r2SCAN + Boltzmann transport with a constant mean free path gives LiIr in P-6m2 (r2SCAN structure) (remark: not checked against measurements) a transverse orbital magnetoresistance Δρ/ρ (averaged over three axes, with field times mean free path at 100 T nm) of 0.25 %, a transverse orbital magnetoresistance Δρ/ρ (averaged over three axes, with field times mean free path at 1000 T nm) of 13 %, a longitudinal orbital magnetoresistance Δρ/ρ (averaged over three axes, with field times mean free path at 100 T nm) of 0.086 % and a longitudinal orbital magnetoresistance Δρ/ρ (averaged over three axes, with field times mean free path at 1000 T nm) of 0.74 %.

r2SCAN+rVV10 predicts that an N atom (bonded to 2 C and Sn; one of 2 alike) of intact adsorbed Sn(NMe2)4 on Ru(0001), with a quarter layer of O in hcp hollows (2×2) (coverage 0.99 per nm²) (remark: at best metastable, as a reacted form is lower; a bond of the surface opens) has a bond length N-C of 1.45 Å, a bond length N-Sn of 2.07 Å and a height above the adsorbate-free surface's top heavy atom of 2.9 Å.

r²SCAN predicts that an In atom (bonded to 6 O; 3.92 Å from the defect) at interstitial H (charge +1; as a hydroxyl; nearest metals In at 2.6 Å, In at 2.7 Å, In at 2.8 Å, Ga at 2.9 Å and In at 3.5 Å) in amorphous In-Ga mixed oxide with a molar In-to-Ga ratio of 3:1 (remark: not checked against measurements; a learned potential made the glass; without the cell's charged background, about 0.2 eV higher per unit of positive charge; with the core hole its sign may differ) has an initial-state In 1s binding-energy shift (relative to its element's mean in the defect-free film) of -0.06 eV and an initial-state In 1s binding-energy shift (relative to the same atom without the defect) of 0.09 eV.

r²SCAN gives interstitial O in amorphous In-Ga-Zn oxide (In:Ga:Zn = 1:2:1) (at a site where it rests at charge 0 as a peroxide ion, with O bonded to Ga at 1.87 Å, Zn at 2.22 Å, and O bonded to Zn at 1.96 Å, In at 2.15 Å) (remark: a learned potential made the glass; not checked against measurements, and a related check on crystals missed; a single hole may be bound too weakly; one site in one model) a transition level below conduction band (0/-1) of 0.56 eV, a transition level below conduction band (-1/-2) of 1.10 eV, a transition level above valence band (0/-1) of 1.11 eV and a transition level above valence band (-1/-2) of 0.58 eV.

DD-PBE0 predicts that V_O defect in amorphous InGaZnO4 with a low density of 5.53 g/cm³ (168-atom sample no. 4, Fermi level at the conduction band minimum, against ½O2) (remark: a learned potential made the glass; not checked against measurements) has a formation energy at the most stable site (charge 0) of 2.30 eV.

r²SCAN predicts that Al3Sc (scandium trialuminide) in Pm-3m (L12 structure, in tension along [110], other stresses relaxed) has a strain energy (at 15% tensile strain) of 118.5 meV/atom, a strain energy (at 17.5% tensile strain) of 145.8 meV/atom, a strain energy (at 20% tensile strain) of 172.9 meV/atom and a strain energy (at 22.5% tensile strain) of 193.5 meV/atom.

LDA predicts that tetragonal (P42/nmc) ZrO2 with uncompensated vacancies on 3.12% of the O sites (stress-free, Zr32O62 cell) (remark: not checked against measurements) has a shortest edge of the pseudocubic cell of 5.026 Å, a middle edge of the pseudocubic cell of 5.027 Å and a longest edge of the pseudocubic cell of 5.102 Å.

HSE06 on r2SCAN+rVV10 geometries predicts that an unsupported 6-cation-layer Hf0.5Zr0.5O2 (001) slab cleaved from the tetragonal P42/nmc phase (indexed on a 3.6 × 3.6 × 5.2 Å cell, Hf and Zr in alternate planes, with 1 × (O replaced by 2 F) on each face per 26 Å² cell) (remark: not checked against measurements) has an energy of the crystal that it was cut from relative to the bulk monoclinic (P21/c) phase of 124.3 meV per cation.

rev-vdW-DF2 predicts that cleavage of fluorine from surface-bound WF5, with WF4 and F both staying adsorbed, on tetragonal WSi2(112) terminated by silicon (remark: this method missed its lab check; further bonds break past the saddle) has an activation barrier from the adsorbed reactant of 0.06 eV.

r2SCAN+rVV10 gives an O vacancy at the 180° domain wall on (010) in polar orthorhombic (Pca2₁) HfO2 (with the tetragonal pattern kept and the polar layers in register, charge +1, defect at (0.25, 0.75, 0.25) of the non-polar parent's cell, 3-fold O site, one defect per 53 Å² of wall, wall moving with oxygen staying in its cation tetrahedron) (remark: not checked against measurements) a barrier for the same area of wall without the defect of 0.264 eV.

B2GP-PLYP-D3(BJ)//ωB97X-D3(BJ) gives gaseous HfS2 (name: hafnium disulfide) (remark: not checked against measurements) a vertical ionization energy of 8.54 eV, an adiabatic ionization energy of 8.16 eV, a vertical electron affinity of 2.34 eV, an adiabatic electron affinity of 2.43 eV and an anion vertical detachment energy of 2.59 eV.

ωB97M-V//ωB97X-D3(BJ) gives the gas-phase protolysis MoO2Br2 + (CH3)3CNH2 → MoO2((CH3)3CNH)Br + HBr (remark: this method missed its lab check on activation energies) an activation enthalpy at 298 K (from separated reactants, singlet path) of 37.3 kJ/mol.